Formula & Space group & System & Method & Remark & Surface energy per unit area [J m⁻²] \\
\hline
cubic PbLi$_2$Sn(110) slab & Fm$\bar{3}$m & 5.0 Å film & WC & doubtful: it includes the strain energy of another functional's geometry & 0.5 \\
Mg3Zn2O5 & Immm & (010) surface, 6.4 Å film & GGA-PBEsol & - & 0.9 \\
monoclinic VMnB$_8$(110) slab & P2/m & 9.8 Å film & MACE-MPA-0 (machine-learned potential) & - & 2.2 \\
rocksalt InN(001) slab & Fm$\bar{3}$m & 11.6 Å film & revPBE+D3(BJ) & - & 1.4 \\